Calculated properties

With DFT (PBEsol), we obtain for InGaAlP3 (Cm) a longitudinal sound velocity v<sub>l</sub> (polycrystalline) of 5.928 km/s, a v<sub>t</sub> (polycrystal) of 3.321 km/s and a Debye temperature Θ<sub>D</sub> from the average sound velocity of 393.7 K.
Calculations on C1 Hf1 Si1 W1 (R3m) (-3% biaxial strain in the (0001) plane, other dimensions held) with DFT (PBEsol) yield a mean nearest-neighbour distance of 2.243 Å, a shortest W–neighbor distance in the first coordination shell of 2.101 Å and a maximum first-shell bond length around tungsten of 2.101 Å.